Calculated properties

We ran DFT-r2SCAN on Al2 La1 Si2 Sr1 in P-3m1 and found that its electrical resistivity at 300 K is 57.7 μΩ·cm.

We ran DFT-PBEsol on As2 Ba1 Pd2 Sr1 in P-3m1 and found that its electrical resistivity at 300 K is 45.7 μΩ·cm.

When Ba2IrCu in R3m is calculated with DFT-PBEsol (remark: doubtful), the electrical resistivity at 300 K is 22.9 μΩ·cm.

We ran DFT-PBEsol on LaNi in Cmcm and found that its electrical resistivity at 300 K is 33.0 μΩ·cm.

We ran DFT-r2SCAN on Al1 Ni1 Zn1 Zr1 in P-3m1 (on the lattice of ZrNiAuAl) and found that its electrical resistivity at 300 K is 95.8 μΩ·cm.

When Ge1 Si1 Ti1 in F222 is calculated with DFT-PBEsol, the electrical resistivity at 300 K is 12.7 μΩ·cm.

We ran DFT-r2SCAN on Al1 Mo1 Ti1 W1 in P4mm and found that its electrical resistivity at 300 K is 25.8 μΩ·cm.

We ran DFT-PBEsol on Al3 Pd1 Zr2 in R-3m and found that its electrical resistivity at 300 K is 55.9 μΩ·cm.

When Cu5 Si1 in P-62m is calculated with DFT-PBEsol, the electrical resistivity at 300 K is 6.6 μΩ·cm.

We ran DFT-PBEsol on Ba1 Cu2 Sn1 in R-3m and found that its electrical resistivity at 300 K is 31.6 μΩ·cm.

We ran DFT-PBEsol on MgTaRu2 in Fm-3m and found that its electrical resistivity at 300 K is 14.2 μΩ·cm.

We ran DFT-r2SCAN on Te1 Y1 Zr1 in P4/nmm (on the lattice of ScZrTe) and found that its electrical resistivity at 300 K is 21.0 μΩ·cm.

When C1 Ti2 in P-31m (on the lattice of W2C) is calculated with DFT-PBEsol (remark: doubtful), the electrical resistivity at 300 K is 257.2 μΩ·cm.

We ran DFT-PBEsol on Al8 Co1 Ti2 in P4/mmm and found that its electrical resistivity at 300 K is 18.2 μΩ·cm.

We ran DFT-PBEsol on Hf1 Mo2 Zr1 in P4/mmm (remark: doubtful) and found that its electrical resistivity at 300 K is 32.1 μΩ·cm.

We ran DFT-PBEsol on La2Ir3Ga in R-3m and found that its electrical resistivity at 300 K is 34.7 μΩ·cm.

When Cu1 Mo3 in Cmmm is calculated with DFT-PBEsol, the electrical resistivity at 300 K is 10.1 μΩ·cm.

When Mg1 Pd6 Sc1 in P4/mmm is calculated with DFT-r2SCAN, the electrical resistivity at 300 K is 15.3 μΩ·cm.

We ran DFT-r2SCAN on C1 Si2 W2 Y1 in P4/mmm and found that its electrical resistivity at 300 K is 43.0 μΩ·cm.

We ran DFT-PBEsol on Ca1 Ga1 Pd1 Zn1 in R3m and found that its electrical resistivity at 300 K is 32.0 μΩ·cm.

We ran DFT-PBEsol on Al1 Cu1 in Cmme and found that its electrical resistivity at 300 K is 7.3 μΩ·cm. When Al1 Cu1 (body-centered orthorhombic) is measured, the resistivity is 11.4 μΩ cm.

We ran DFT-r2SCAN on Al7 Au1 La2 in P4mm and found that its electrical resistivity at 300 K is 40.5 μΩ·cm.

We ran DFT-PBEsol on Au3 Cd1 in Pm-3m and found that its electrical resistivity at 300 K is 5.7 μΩ·cm.

When Cu1 Hf1 Ti1 Zn1 in P4mm (on the lattice of HfTiAuCu) is calculated with DFT-r2SCAN, the electrical resistivity at 300 K is 23.0 μΩ·cm.